formula; system; method; remark; Fermi-contact hyperfine coupling a for silicon-29 [MHz]; anisotropic ²⁹Si hyperfine constant b (A∥ = a + 2b) [MHz]
4H-SiC; C_Si–Cl_C complex, 4H polytype, charge +2, spin 1/2, on the hexagonal site of Si and the quasi-cubic site of C, about Cs symmetry, nucleus: Si with 4 C at 1.87 to 1.91 Å, 2.61 Å from the atom with the most spin, mean of 2 alike; DD-PBE0 on HSE06 geometries; the isotropic part lacks core polarization; -54.5; -3.37